Calculated properties

Calculations on the surface reaction MoI(ads) + H(ads) → Mo(ads) + HI(ads) on Mo(321) with harmonic transition-state theory on RPBE//rev-vdW-DF2 (remark: no saddle, and the path may rise further) yield a base-10 logarithm of the per-site forward rate constant in s⁻¹ at 200 °C and unit coverages of -13.9, a base-10 logarithm of the per-site forward rate constant in s⁻¹ at 300 °C and unit coverages of -9.0 and a base-10 logarithm of the per-site forward rate constant in s⁻¹ at 400 °C and unit coverages of -5.6.

Calculations on RuH₂* → RuH* + H* on the Al-terminated RuAl(100) surface with harmonic transition-state theory on RPBE//rev-vdW-DF2 yield a log10 of the rate constant of the forward reaction in s⁻¹ at 200 °C of 1.9, a log10 of the rate constant of the forward reaction in s⁻¹ at 300 °C of 4.0, a log10 of the rate constant of the forward reaction in s⁻¹ at 400 °C of 5.5 and a log10 of the reverse rate constant in s⁻¹ at 300 °C, per site at unit coverages of 9.8.

With harmonic transition-state theory on optB88-vdW//rev-vdW-DF2, we obtain for the reaction CH3CNCH3* → CH3NCCH2* + H* on Ru(10-11) (remark: the same calculation in rev-vdW-DF2 missed its lab check on barriers) a log10 of the rate constant of the forward reaction in s⁻¹ at 200 °C of 8.6, a log10 of the rate constant of the forward reaction in s⁻¹ at 300 °C of 9.3, a log10 of the rate constant of the forward reaction in s⁻¹ at 400 °C of 9.9 and a log10 of the reverse rate constant in s⁻¹ at 300 °C, per site at unit coverages of 6.9.

With harmonic transition-state theory on optB88-vdW//rev-vdW-DF2, we obtain for WOCl(ads) → WCl(ads) + O(ads) on Si-terminated tetragonal WSi₂(112) (remark: the same calculation in rev-vdW-DF2 missed its lab check on barriers; a much lower path may exist) a log10 of the rate constant of the forward reaction in s⁻¹ at 200 °C of -0.1, a log10 of the rate constant of the forward reaction in s⁻¹ at 300 °C of 2.2 and a log10 of the rate constant of the forward reaction in s⁻¹ at 400 °C of 3.8.

With harmonic transition-state theory on optB88-vdW//rev-vdW-DF2, we obtain for the decomposition of surface-bound CHNH₂ to surface-bound NH₂ and CH on aluminum-terminated Al₃Ti(110) (remark: the same calculation in rev-vdW-DF2 missed its lab check on barriers) a log10 of the rate constant of the forward reaction in s⁻¹ at 200 °C of 8.7, a log10 of the rate constant of the forward reaction in s⁻¹ at 300 °C of 9.6, a log10 of the rate constant of the forward reaction in s⁻¹ at 400 °C of 10.2 and a log10 of the reverse rate constant in s⁻¹ at 300 °C, per site at unit coverages of -2.3.

Calculations on the reaction Ti(N(CH3)2)3(NH3)(Cp)* → Ti(N(CH3)2)2(NH3)(Cp)* + N(CH3)2* on N/Ti-terminated TiN(100) with harmonic transition-state theory on rev-vdW-DF2 (remark: this method missed its lab check on barriers; only an estimate, as no saddle converged) yield a log10 of the rate constant of the forward reaction in s⁻¹ at 200 °C of -0.5, a log10 of the rate constant of the forward reaction in s⁻¹ at 300 °C of 2.0, a log10 of the rate constant of the forward reaction in s⁻¹ at 400 °C of 3.7 and a log10 of the reverse rate constant in s⁻¹ at 300 °C, per site at unit coverages of -4.5.

With harmonic transition-state theory on optB88-vdW//rev-vdW-DF2, we obtain for BN* → B* + N* on Si-terminated tetragonal MoSi₂(112) (remark: the same calculation in rev-vdW-DF2 missed its lab check on barriers; the surface itself rearranges) a log10 of the rate constant of the forward reaction in s⁻¹ at 200 °C of -0.7, a log10 of the rate constant of the forward reaction in s⁻¹ at 300 °C of 1.7 and a log10 of the rate constant of the forward reaction in s⁻¹ at 400 °C of 3.4.

Calculations on the reaction Ir(EtCp)(cod)* → Ir(cod)* + (EtCp)* on Ir(111) precovered with 3.7 NH per nm² (1.61 nm² cell, cod: 1,5-cyclooctadiene) with harmonic transition-state theory on r²SCAN+rVV10//rev-vdW-DF2 (remark: the same calculation in rev-vdW-DF2 missed its lab check on clean surfaces' barriers; the search may have missed a lower arrangement of the layer; the saddle is mainly another motion than the bond's breaking; may be too fast, as any rise to the separated fragments isn't counted) yield a log10 of the rate constant of the forward reaction in s⁻¹ at 200 °C of -0.2, a log10 of the rate constant of the forward reaction in s⁻¹ at 300 °C of 2.1 and a log10 of the rate constant of the forward reaction in s⁻¹ at 400 °C of 3.8.

With harmonic transition-state theory on rev-vdW-DF2, we obtain for CH₃N(CH)CH(a) → CH₃NCH(a) + CH(a), IrAl(110), Al/Ir termination (remark: this method missed its lab check on barriers) a log10 of the rate constant of the forward reaction in s⁻¹ at 200 °C of -2.3, a log10 of the rate constant of the forward reaction in s⁻¹ at 300 °C of 0.4, a log10 of the rate constant of the forward reaction in s⁻¹ at 400 °C of 2.2 and a log10 of the reverse rate constant in s⁻¹ at 300 °C, per site at unit coverages of 2.8.

With harmonic transition-state theory on RPBE//rev-vdW-DF2, we obtain for CH₃CH* dissociation to CH₂CH* + H* on the (110) face of the γ phase of TiAl, Al-terminated a log10 of the rate constant of the forward reaction in s⁻¹ at 200 °C of 1.2, a log10 of the rate constant of the forward reaction in s⁻¹ at 300 °C of 3.2, a log10 of the rate constant of the forward reaction in s⁻¹ at 400 °C of 4.6 and a log10 of the reverse rate constant in s⁻¹ at 300 °C, per site at unit coverages of 4.0.

Calculations on the reaction AlH3Cl* + Cu* → AlH2Cl* + CuH* on Al-terminated θ-CuAl2(001) with harmonic transition-state theory on rev-vdW-DF2 (remark: this method missed its lab check on barriers; the surface itself rearranges; the saddle has no imaginary mode on a rigid slab) yield a base-10 logarithm of the per-site forward rate constant in s⁻¹ at 200 °C and unit coverages of 10.2, a base-10 logarithm of the per-site forward rate constant in s⁻¹ at 300 °C and unit coverages of 10.7 and a base-10 logarithm of the per-site forward rate constant in s⁻¹ at 400 °C and unit coverages of 11.0.

Calculations on the reaction H2O* → OH* + H* on N-terminated ε-TaN(10-11) with harmonic transition-state theory on RPBE//rev-vdW-DF2 yield a log10 of the rate constant of the forward reaction in s⁻¹ at 200 °C of 10.6, a log10 of the rate constant of the forward reaction in s⁻¹ at 300 °C of 10.9, a log10 of the rate constant of the forward reaction in s⁻¹ at 400 °C of 11.1, a log10 of the reverse rate constant in s⁻¹ at 300 °C, per site at unit coverages of -3.2 and a base-10 logarithm of the reactive sticking coefficient at 300 °C of 0.0.

Calculations on the reaction cyclo[CH2CH2CH2CHCH]* → cyclo[CH2CH2CHCHCH]* + H* on Si-terminated NiSi2(111) with harmonic transition-state theory on RPBE//rev-vdW-DF2 yield a log10 of the rate constant of the forward reaction in s⁻¹ at 200 °C of 3.9, a log10 of the rate constant of the forward reaction in s⁻¹ at 300 °C of 5.7, a log10 of the rate constant of the forward reaction in s⁻¹ at 400 °C of 6.9, a log10 of the reverse rate constant in s⁻¹ at 300 °C, per site at unit coverages of 7.7 and a base-10 logarithm of the reactive sticking coefficient at 300 °C of -10.8.

With harmonic transition-state theory on optB88-vdW//rev-vdW-DF2, we obtain for the reaction Rh(Me-amd)(CO)* → Rh(CO)* + Me-amd* on Al/Rh-terminated RhAl(110) (Me-amd: N,N'-dimethylacetamidinate) (remark: the same calculation in rev-vdW-DF2 missed its lab check on barriers) a log10 of the rate constant of the forward reaction in s⁻¹ at 200 °C of 11.2, a log10 of the rate constant of the forward reaction in s⁻¹ at 300 °C of 11.6, a log10 of the rate constant of the forward reaction in s⁻¹ at 400 °C of 11.9 and a log10 of the reverse rate constant in s⁻¹ at 300 °C, per site at unit coverages of 12.8.

With harmonic transition-state theory on RPBE//rev-vdW-DF2, we obtain for the reaction MoCp2* → Mo(cyclo[CCHCHCHCH])(Cp)* + H* on Si-terminated Mo3Si(110) a log10 of the rate constant of the forward reaction in s⁻¹ at 200 °C of 12.4, a log10 of the rate constant of the forward reaction in s⁻¹ at 300 °C of 12.6, a log10 of the rate constant of the forward reaction in s⁻¹ at 400 °C of 12.8 and a log10 of the reverse rate constant in s⁻¹ at 300 °C, per site at unit coverages of 5.2.

Calculations on WO₂Cl₂_ads + BH₂_ads → WO₂Cl_ads + BH₂Cl_ads over W(110) with harmonic transition-state theory on r²SCAN+rVV10//rev-vdW-DF2 (remark: the same calculation in rev-vdW-DF2 missed its lab check on barriers; a pose with a barely broken bond is lower; an earlier saddle may be higher) yield a base-10 logarithm of the per-site forward rate constant in s⁻¹ at 200 °C and unit coverages of 4.2, a base-10 logarithm of the per-site forward rate constant in s⁻¹ at 300 °C and unit coverages of 5.6 and a base-10 logarithm of the per-site forward rate constant in s⁻¹ at 400 °C and unit coverages of 6.6.

With harmonic transition-state theory on optB88-vdW//rev-vdW-DF2, we obtain for the decomposition of surface-bound SiBr₃N(CH₃)₂ to surface-bound N(CH₃)₂ and SiBr₃ on silicon-terminated TaSi₂(101̄2) (remark: the same calculation in rev-vdW-DF2 missed its lab check on barriers) a log10 of the rate constant of the forward reaction in s⁻¹ at 200 °C of 2.0, a log10 of the rate constant of the forward reaction in s⁻¹ at 300 °C of 3.9, a log10 of the rate constant of the forward reaction in s⁻¹ at 400 °C of 5.2, a log10 of the reverse rate constant in s⁻¹ at 300 °C, per site at unit coverages of -4.1 and a base-10 logarithm of the reactive sticking coefficient at 300 °C of -6.9.

With harmonic transition-state theory on RPBE//rev-vdW-DF2, we obtain for the hydrogen transfer step MeC(NiPr)2* + CH₃CH₂OH* → MeC(NiPr)(NHiPr)* + CH₃CH₂O* on Cu(111) (HiPr-amd: N,N'-diisopropylacetamidine, iPr-amd: N,N'-diisopropylacetamidinate) a base-10 logarithm of the per-site forward rate constant in s⁻¹ at 200 °C and unit coverages of 6.1, a base-10 logarithm of the per-site forward rate constant in s⁻¹ at 300 °C and unit coverages of 6.9, a base-10 logarithm of the per-site forward rate constant in s⁻¹ at 400 °C and unit coverages of 7.5 and a log10 of the reverse rate constant in s⁻¹ at 300 °C, per site at unit coverages of 4.5.

Calculations on the conversion of adsorbed CH₃N(C)CHCN(CH)CH₃ and adsorbed oxygen into adsorbed CH₃N(C)CHCN(C)CH₃ and adsorbed OH on Co(0001) with harmonic transition-state theory on optB88-vdW//rev-vdW-DF2 (remark: the same calculation in rev-vdW-DF2 missed its lab check on barriers) yield a base-10 logarithm of the per-site forward rate constant in s⁻¹ at 200 °C and unit coverages of 2.3, a base-10 logarithm of the per-site forward rate constant in s⁻¹ at 300 °C and unit coverages of 4.1, a base-10 logarithm of the per-site forward rate constant in s⁻¹ at 400 °C and unit coverages of 5.4 and a log10 of the reverse rate constant in s⁻¹ at 300 °C, per site at unit coverages of 3.7.

Calculations on the reaction Ti(CH3CH(CH3)O)2* + H* → Ti(CH3CH(CH3)O)* + CH3CH(CH3)OH* on Si-terminated C54-TiSi2(111) with harmonic transition-state theory on RPBE//rev-vdW-DF2 (remark: the saddle is only one stage's, and another may be higher; DFT didn't follow the whole path) yield a base-10 logarithm of the per-site forward rate constant in s⁻¹ at 200 °C and unit coverages of 2.3, a base-10 logarithm of the per-site forward rate constant in s⁻¹ at 300 °C and unit coverages of 4.3, a base-10 logarithm of the per-site forward rate constant in s⁻¹ at 400 °C and unit coverages of 5.7 and a log10 of the reverse rate constant in s⁻¹ at 300 °C, per site at unit coverages of 8.4.

With harmonic transition-state theory on rev-vdW-DF2, we obtain for AlBr₂I* → AlBrI* + Br* on the Al-terminated Al₃Ta(110) surface (remark: this method missed its lab check on barriers) a log10 of the rate constant of the forward reaction in s⁻¹ at 200 °C of 8.3, a log10 of the rate constant of the forward reaction in s⁻¹ at 300 °C of 9.1, a log10 of the rate constant of the forward reaction in s⁻¹ at 400 °C of 9.6, a log10 of the reverse rate constant in s⁻¹ at 300 °C, per site at unit coverages of 11.6 and a base-10 logarithm of the reactive sticking coefficient at 300 °C of 0.0.

Calculations on the reaction SiFI* → SiI* + F* on Si-terminated CoSi2(111) with harmonic transition-state theory on RPBE//rev-vdW-DF2 yield a log10 of the rate constant of the forward reaction in s⁻¹ at 200 °C of 3.8, a log10 of the rate constant of the forward reaction in s⁻¹ at 300 °C of 5.4, a log10 of the rate constant of the forward reaction in s⁻¹ at 400 °C of 6.5 and a log10 of the reverse rate constant in s⁻¹ at 300 °C, per site at unit coverages of 4.9.

With harmonic transition-state theory on RPBE//rev-vdW-DF2, we obtain for the reaction cyclo[C(C)CHCHCHCH]* → CHCHCHC(C)CH* on Ni-terminated δ-Ni2Si(100) (axes b < a < c) a log10 of the rate constant of the forward reaction in s⁻¹ at 200 °C of -5.2, a log10 of the rate constant of the forward reaction in s⁻¹ at 300 °C of -2.0, a log10 of the rate constant of the forward reaction in s⁻¹ at 400 °C of 0.2 and a log10(k_−1/s⁻¹), reverse step, T = 300 °C of 5.2.

Calculations on CNH* -> CN* + H* on IrSi(011) with Si termination, in the b < a < c setting with harmonic transition-state theory on RPBE//rev-vdW-DF2 yield a log10 of the rate constant of the forward reaction in s⁻¹ at 200 °C of 0.9, a log10 of the rate constant of the forward reaction in s⁻¹ at 300 °C of 3.0, a log10 of the rate constant of the forward reaction in s⁻¹ at 400 °C of 4.6 and a log10 of the reverse rate constant in s⁻¹ at 300 °C, per site at unit coverages of 4.5.

Calculations on the dissociation of adsorbed AlBrI₃ into adsorbed AlBrI₂ and I on the Al/Sc-terminated Al₃Sc(111) surface with harmonic transition-state theory on optB88-vdW//rev-vdW-DF2 (remark: the same calculation in rev-vdW-DF2 missed its lab check on barriers) yield a log10 of the rate constant of the forward reaction in s⁻¹ at 200 °C of 9.8, a log10 of the rate constant of the forward reaction in s⁻¹ at 300 °C of 10.3, a log10 of the rate constant of the forward reaction in s⁻¹ at 400 °C of 10.6 and a log10 of the reverse rate constant in s⁻¹ at 300 °C, per site at unit coverages of 2.6.

Calculations on SiH₃SiHSiH₃* dissociation to SiH₃SiH* and SiH₃* on the Si termination of ZrSi₂(021) (c < a < b setting) with harmonic transition-state theory on rev-vdW-DF2 (remark: this method missed its lab check on barriers; an earlier saddle may be higher) yield a log10 of the rate constant of the forward reaction in s⁻¹ at 200 °C of 8.3, a log10 of the rate constant of the forward reaction in s⁻¹ at 300 °C of 9.1 and a log10 of the rate constant of the forward reaction in s⁻¹ at 400 °C of 9.6.